{"compound": "amorphous InGaZnO4", "system": "O atom (bonded to 2 Ga and 1 Zn; 2.67 Å from the defect) at interstitial H (charge -1; as H on metal; nearest metals Ga at 1.8 Å, In at 2.0 Å, Ga at 2.9 Å, In at 2.9 Å and In at 3.0 Å)", "method": "HSE06 on r2SCAN geometries", "remark": "such values missed their lab check; a learned potential made the glass; usually not the lowest form at this charge", "quadrupole coupling C_Q of ¹⁷O [MHz]": 4.03}
{"compound": "atomic F adsorbed on α-quartz SiO2(0001) with 9.7 F per nm²", "system": "coverage of 0.70 nm⁻²", "method": "r2SCAN+rVV10", "remark": "a bond of the surface opens", "shortest bond from adsorbate F to surface Si [Å]": 1.56}